DFT results

[r²SCAN] Mg2CdPbF8 in I4/mmm (remark: doubtful: it includes the strain energy of another functional's geometry): mixing energy relative to MgCdF4 and MgPbF4 in the P4/mmm structure = 15.70 meV atom⁻¹